Computed values

Task: estimate the DFT-r2SCAN result for NdCu9Al2 in I41/amd.
Answer: unscreened free-carrier plasma energy ħω_p 4.34 eV, lowest-energy plasmon 12.68 eV, −ε_1/ε_2 at 633 nm 1.3, solar energy absorption of an opaque layer 25 %, visible light transmittance of a 10 nm film 37 % and spectral width of the hyperbolic regime 0.00 eV

Task: estimate the DFT-r2SCAN result for ScHf₂Al₂ in P4/mbm.
Answer: partial DOS of Sc 3d states at E_F per eV and Sc atom 1.32, partial DOS of Hf 5d states at E_F per eV and Hf atom 1.17 and partial DOS of Al 3p states at E_F per eV and Al atom 0.18